DFT (r2SCAN) run on Al₃GaP₂As₂ (Amm2), tin at the arsenic position (Sn_As), 1 in 8 (remark: doubtful) finished: cell spin magnetic moment = 0.220 Bohr magnetons, maximum atom-resolved spin moment = 0.048 Bohr magnetons
HISS run on FePd2O6, Pt substituting for Pd in a sheet, 1 in 8 (remark: doubtful: the result may owe much to the strain of another method's geometry) finished: cell spin magnetic moment = 10 Bohr magnetons, maximum atom-resolved spin moment = 3.539 Bohr magnetons
DFT (LDA) run on Al₃Ga₂BN₆ (R3), iron at the gallium position (Fe_Ga) (site 2 of 2), 1 in 8 finished: cell spin magnetic moment = 5 Bohr magnetons, maximum atom-resolved spin moment = 3.855 Bohr magnetons
rSCAN run on VMo₃Se₄Te₄ (P3m1), sulfur at the tellurium position (S_Te) (site 4 of 4), 25% S finished: cell spin magnetic moment = 0.984 Bohr magnetons, maximum atom-resolved spin moment = 1.028 Bohr magnetons
DD-r²SCANH run on yttrium indium selenide YInSe₂ (R3m), neutral indium antisite on the selenium site (In_Se) (3-fold site), 28-atom cell (remark: doubtful) finished: cell spin magnetic moment = 0.252 Bohr magnetons, maximum atom-resolved spin moment = 0.025 Bohr magnetons
DD-PBE0 run on alpha-TcCl₃, tellurium at the chlorine position (Te_Cl) (site 2 of 3), 1 in 18 finished: cell spin magnetic moment = 1 Bohr magnetons, maximum atom-resolved spin moment = 1.232 Bohr magnetons
DFT (r2SCAN) run on barium iron niobium oxide Ba₂FeNbO₆ (Fm-3m), sulfur at the oxygen position (S_O), 1 in 24 (remark: not the ground state) finished: cell spin magnetic moment = 20 Bohr magnetons, maximum atom-resolved spin moment = 3.977 Bohr magnetons
PBEsol+U run on zinc molybdenum oxide ZnMoO₄ (P2/c), vanadium at the zinc position, 1 in 4 finished: cell spin magnetic moment = 3 Bohr magnetons, maximum atom-resolved spin moment = 2.364 Bohr magnetons
hybrid DFT (HSE06) run on cubic Laves phase Ir₂U, yttrium at the uranium position (Y_U), 1 in 8 (remark: doubtful) finished: cell spin magnetic moment = 15.19 Bohr magnetons
DFT (r2SCAN) run on paratellurite (TeO₂), phosphorus at the oxygen position (P_O), 3.12% P finished: cell spin magnetic moment = 1 Bohr magnetons, maximum atom-resolved spin moment = 0.474 Bohr magnetons
DFT (PBEsol) run on thallium cobalt chloride Tl₃CoCl₅ (I4/mcm), neutral thallium interstitial (Tlᵢ), 36-atom cell (remark: doubtful: it relaxed to a cell whose proportions differ from the given one's by over 8%) finished: cell spin magnetic moment = 11 Bohr magnetons, maximum atom-resolved spin moment = 2.233 Bohr magnetons
TASK run on tetragonal ADA (H₆AsNO₄), silicon at the arsenic position (Si_As), 1 in 4 finished: cell spin magnetic moment = 1 Bohr magnetons
AM05 run on Cs2PbTe2 (C2/c), P substituting for Te, 1 in 12 finished: cell spin magnetic moment = 0.997 Bohr magnetons, maximum atom-resolved spin moment = 0.289 Bohr magnetons
DFT (LDA) run on SbSBr (Pnma), neutral sulfur antisite on the antimony site (S_Sb), 24-atom cell (remark: doubtful: the moment doesn't fit the electron count, so bands are partly filled on this k-mesh) finished: cell spin magnetic moment = 0.784 Bohr magnetons, maximum atom-resolved spin moment = 0.235 Bohr magnetons
DFT (r2SCAN) run on H₂CuSeO₅ (P-1), phosphorus at the oxygen position (P_O) (site 5 of 5), 1 in 20 finished: cell spin magnetic moment = 5 Bohr magnetons, maximum atom-resolved spin moment = 0.754 Bohr magnetons
DFT (PBEsol) run on orthorhombic FeSi₂, bromine at the iron position (Br_Fe) (site 1 of 2), 6.25% Br (remark: doubtful: the moment doesn't fit the electron count, so bands are partly filled on this k-mesh) finished: cell spin magnetic moment = 0.851 Bohr magnetons, maximum atom-resolved spin moment = 0.270 Bohr magnetons